{"formula": "fcc Cu(111)/cubic BaF2(110) junction, lattice match 3", "xc": "r2SCAN+rVV10", "remark": "this method failed a lab check: work of separation", "work of separation [J/m²]": 0.388}